formula; case; method; remark; domain-wall motion barrier without the defect, for the same wall area [eV]
O-for-N substitution at the (11-20) 180° domain wall of wurtzite-structure GaN; a-plane (armchair) inversion domain boundary, q = +1, one defect in every 114 Å² of boundary, no bowing during motion; HSE06 on r2SCAN+rVV10 geometries; not checked against measurements; 2.262
Sc_Ti substitutional defect at the 180° DW on (100) in tetragonal BaTiO3; coherently strained on SrTiO3, defect in the -1 charge state at (0.5, 0.5, 0.5) of the non-polar reference cell, areal defect density on the wall 1/65 Å⁻², flat-wall migration; PBEsol on r2SCAN+rVV10 geometries; not checked against measurements; 0.335